First-principles data

At the LDA level, the (110) surface of TiMnRuSn (F-43m) (6.5 Å film) shows a work function φ of 4.71 eV.

According to r2SCAN+rVV10, Co substituting for Cu in Cu2Cr3TaS8 (P2/m) (1 in 4) (remark: not the ground state) has an average DOS within approximately ±0.4 eV of the Fermi level of 0.165 states/eV per atom, a near-E_F spin polarization of -18.65 %, a total spin magnetic moment of the cell of 19.96 μB and a maximum site-projected spin moment of 2.853 μB.